PtZrSi(1 1 0) (F-43m, No. 216), 10.7 Å slab; HSE06@PBE (remark: doubtful: the step to a band edge, which was taken from another method's bands, may not hold here); ionization energy: 3.89 eV
Al3As2Bi (I-4m2), (100) surface, 4.2 Å film; PBEsol; ionization energy: 4.63 eV
hexagonal lithium phosphide(11-20) (P63/mmc, No. 194), 8.5 Å slab; PBE; ionization energy: 3.92 eV
monoclinic HfO2 (P21/c), (001) surface, 10.5 Å film; RPBE; ionization energy: 6.88 eV